Computed values

## reaction Ir(hfac)(CO)2(g) + 2 HCOOH(g) → Ir(s) + CF3CHO(g) + 7 CO(g) + 1/2 H2(g) + 3 HF(g), hfac: hexafluoroacetylacetonate
optB88-vdW//rev-vdW-DF2 results
remark: this method missed its lab check, putting depositions too far uphill
ΔE_elec of reaction: 5.68 eV
Gibbs free energy of reaction at 200 °C and 1 bar partial pressure of each gas: -1.33 eV
Gibbs free energy of reaction at 300 °C and 1 bar partial pressure of each gas: -2.63 eV
Gibbs free energy of reaction at 400 °C and 1 bar partial pressure of each gas: -3.93 eV